## beta-N4Si3, Si antisite on the N site paired with interstitial H, charge +1, spin 1/2, on the N site with 3 Si at a mean 1.74 Å, about Cs symmetry, nucleus: Si with 1 H at 1.47 Å and 3 Si at 2.19 to 2.36 Å, part of the defect and with the most spin
r2SCAN on HSE06 geometries results
remark: this charge is never the stable one
net spin on the atom (in its Voronoi cell): 0.374 electrons

## quartz (O2Si) [P3221, trigonal], As replacing Si paired with N replacing O, charge +1, spin 1/2, about C1 symmetry, nucleus: Si with 3 O at 1.59 to 1.60 Å and 1 N at 1.76 Å, 1.76 Å from the atom with the most spin
HSE06 results
net spin on the atom (in its Voronoi cell): -0.001 electrons
net s spin on the atom (in its PAW sphere): -0.004 electrons
net p spin on the atom (in its PAW sphere): -0.008 electrons
net d spin on the atom (in its PAW sphere): 0.002 electrons

## monoclinic HfO2 [P21/c], Cr on Hf's site, charge -1, spin 3/2, about C1 symmetry, nucleus: Cr with 6 O at 1.92 to 2.23 Å, part of the defect and with the most spin
PBEsol on HSE06 geometries results
net spin on the atom (in its Voronoi cell): 2.810 electrons

## diamond cubic Si [Fd-3m], interstitial Si, charge -1, spin 1/2, about C2v symmetry, nucleus: Si with 4 Si at 2.36 Å, 5.37 Å from the atom with the most spin, mean of 4 alike
PBEsol on HSE06 geometries results
remark: probably depends on the cell's size; sensitive to the k-mesh
net spin on the atom (in its Voronoi cell): 0.003 electrons

## 4H-CSi [P63mc, hexagonal], C self-interstitial paired with interstitial F, 4H polytype, charge -2, spin 1/2, about Cs symmetry, nucleus: Si with 4 C at 1.80 to 1.93 Å and 1 F at 1.91 Å, 1.8 Å from the atom with the most spin, mean of 2 alike
HSE06 results
net spin on the atom (in its Voronoi cell): 0.032 electrons
net s spin on the atom (in its PAW sphere): 0.004 electrons
net p spin on the atom (in its PAW sphere): 0.006 electrons
net d spin on the atom (in its PAW sphere): 0.010 electrons

## zinc-blende GeSi [F-43m, cubic], N replacing Si, an ordered alloy, charge 0, spin 1/2, about Td symmetry, nucleus: Ge with 4 Si at 2.40 Å, 5.71 Å from the atom with the most spin, mean of 12 alike
HSE06 results
net spin on the atom (in its Voronoi cell): 0.000 electrons

## baddeleyite (O2Zr), Cu replacing Zr, charge -2, spin 1/2, about C1 symmetry, nucleus: Zr with 7 O at 2.01 to 2.31 Å, 3.6 Å from the atom with the most spin
r2SCAN on HSE06 geometries results
net spin on the atom (in its Voronoi cell): 0.004 electrons

## GaInO4Zn [P2/m, monoclinic], Au replacing Ga, Ga and Zn ordered in rows, charge +1, spin 1/2, about Cs symmetry, nucleus: Zn with 4 O at 1.95 to 2.00 Å, 2.0 Å from the atom with the most spin, mean of 2 alike
PBEsol on HSE06 geometries results
net spin on the atom (in its Voronoi cell): 0.020 electrons

## sapphire (Al2O3), Ge replacing Al paired with a vacant O site, charge 0, spin 1/2, about C1 symmetry, nucleus: Al with 5 O at 1.85 to 1.97 Å, 2.91 Å from the atom with the most spin
DD-PBE0 on HSE06 geometries results
net spin on the atom (in its Voronoi cell): 0.206 electrons